Simulation summary

monoclinic AuSi4Sb2 [No. 12], biaxial ε∥ = -2%, (001) plane
functional: r²SCAN
distance from antimony to the furthest atom in its first coordination sphere: 2.916 Å
strain component in the direction normal to (001): 1.360 %

monoclinic La5P4Sb [No. 12], biaxial ε∥ = -1%, (001) plane
functional: GGA-PBEsol
distance from antimony to the furthest atom in its first coordination sphere: 3.147 Å
strain component in the direction normal to (001): 0.731 %

orthorhombic Bi3Pd8Sr4Sb [No. 42], biaxial ε∥ = +3%, (010) plane
functional: r²SCAN
distance from antimony to the furthest atom in its first coordination sphere: 2.755 Å
strain component in the direction normal to (010): -2.829 %

monoclinic Cu4Ba3Sb4 [No. 12], at 8 gigapascals
functional: r²SCAN
distance from antimony to the furthest atom in its first coordination sphere: 2.674 Å
volumetric change: -11.21 %

monoclinic Sb2O3 [No. 11], at 2 gigapascals
functional: r2SCAN+D3(BJ)
distance from antimony to the furthest atom in its first coordination sphere: 2.009 Å
volumetric change: -7.212 %

InSb [Cmcm], at 4 GPa
functional: r²SCAN
distance from antimony to the furthest atom in its first coordination sphere: 3.657 Å
volumetric change: -8.998 %

monoclinic SbAs3Se6 [No. 11], -1.6% strain applied along the [100] axis
functional: HSE06+D3
distance from antimony to the furthest atom in its first coordination sphere: 2.664 Å
average transverse strain: 0.632 %

monoclinic Sb2STe2 [No. 10], -2% strain applied along the [010] axis
functional: HSE06+D3
distance from antimony to the furthest atom in its first coordination sphere: 3.196 Å
average transverse strain: 0.576 %

orthorhombic RhSbS [No. 31]
functional: r²SCAN
distance from antimony to the furthest atom in its first coordination sphere: 2.565 Å

MoPSb [Cmc21], -2.4% biaxial strain in the (100) plane
functional: r²SCAN
distance from antimony to the furthest atom in its first coordination sphere: 2.763 Å
strain component in the direction normal to (100): 1.855 %

orthorhombic AlIn4P4Sb [No. 44]
functional: r²SCAN
distance from antimony to the furthest atom in its first coordination sphere: 2.759 Å

monoclinic Pb3Sb2O8 [No. 12], biaxial ε∥ = -1.5%, (001) plane
functional: r2SCAN+rVV10
distance from antimony to the furthest atom in its first coordination sphere: 1.920 Å
strain component in the direction normal to (001): 1.950 %

In5P2Bi2Sb [C2], -1.5% biaxial strain in the (001) plane
functional: r²SCAN
distance from antimony to the furthest atom in its first coordination sphere: 2.847 Å
strain component in the direction normal to (001): 1.327 %

La4PSbAs2 [Cmmm], -2.25% biaxial strain in the (001) plane
functional: r²SCAN
distance from antimony to the furthest atom in its first coordination sphere: 3.194 Å
strain component in the direction normal to (001): 1.636 %

triclinic NiCoPd2Sb8 [No. 2], biaxial ε∥ = +0.75%, (001) plane
functional: r²SCAN
distance from antimony to the furthest atom in its first coordination sphere: 2.857 Å
strain component in the direction normal to (001): -0.490 %

Ti6CrSb2 [Amm2], +2% uniaxial strain along [001]
functional: GGA-PBEsol
distance from antimony to the furthest atom in its first coordination sphere: 2.848 Å
average transverse strain: -0.755 %

triclinic NaSbV4O12 [No. 2], biaxial ε∥ = +1%, (001) plane
functional: GGA-PBEsol
distance from antimony to the furthest atom in its first coordination sphere: 2.279 Å
strain component in the direction normal to (001): -0.358 %

monoclinic ZnCa2NSb [No. 11], biaxial ε∥ = +1%, (100) plane
functional: HSE06
distance from antimony to the furthest atom in its first coordination sphere: 2.580 Å
strain component in the direction normal to (100): -0.654 %

monoclinic Al2B4As3PSb2 [No. 8], +3% strain applied along the [010] axis
functional: HSE06
distance from antimony to the furthest atom in its first coordination sphere: 2.288 Å
average transverse strain: -0.521 %

monoclinic InSn4AuSb4 [No. 3], -1% strain applied along the [001] axis
functional: GGA-PBEsol
distance from antimony to the furthest atom in its first coordination sphere: 3.610 Å

arsenopyrite-type RhSb2, -1.2% strain applied along the [100] axis
functional: r²SCAN
distance from antimony to the furthest atom in its first coordination sphere: 2.862 Å
average transverse strain: 0.323 %

Ga4Al4AsPSb6 [Cm], at 3 GPa
functional: r²SCAN
distance from antimony to the furthest atom in its first coordination sphere: 2.636 Å
volumetric change: -4.570 %

orthorhombic Al5P2AsSb2 [No. 44]
functional: HSE06
distance from antimony to the furthest atom in its first coordination sphere: 2.613 Å

monoclinic ZnMgSr4Sb4 [No. 8], biaxial ε∥ = -1.5%, (001) plane
functional: r²SCAN
distance from antimony to the furthest atom in its first coordination sphere: 3.422 Å
strain component in the direction normal to (001): 1.745 %

Ga2Al3AsSb4 [Cm], +1% uniaxial strain along [010]
functional: HSE06
distance from antimony to the furthest atom in its first coordination sphere: 2.678 Å
average transverse strain: -0.234 %

SbPOCl8 [Pnma], at 0.5 GPa
functional: r2SCAN+D3(BJ)
distance from antimony to the furthest atom in its first coordination sphere: 2.390 Å
volumetric change: -3.972 %

Cs4Mg2Cd2Sb3As [Fmm2], at 1 GPa
functional: r²SCAN
distance from antimony to the furthest atom in its first coordination sphere: 2.961 Å
volumetric change: -4.374 %

Y4BiSb3 [Cmmm], at 2 GPa
functional: r²SCAN
distance from antimony to the furthest atom in its first coordination sphere: 3.089 Å
volumetric change: -3.006 %

stibnite Sb2S3 [Pnma], +0.75% uniaxial strain along [001]
functional: r2SCAN+D3(BJ)
distance from antimony to the furthest atom in its first coordination sphere: 2.832 Å
average transverse strain: -0.178 %

SbP5 [Cm], -3% biaxial strain in the (001) plane
functional: r2SCAN+D3(BJ)
distance from antimony to the furthest atom in its first coordination sphere: 2.871 Å
strain component in the direction normal to (001): 1.243 %

Ga2Al6N4Sb3As [Cm], +4.5% uniaxial strain along [010]
functional: r²SCAN
distance from antimony to the furthest atom in its first coordination sphere: 2.975 Å
average transverse strain: -0.862 %

orthorhombic InAu6Sb [No. 25], +3% strain applied along the [100] axis
functional: r²SCAN
distance from antimony to the furthest atom in its first coordination sphere: 3.076 Å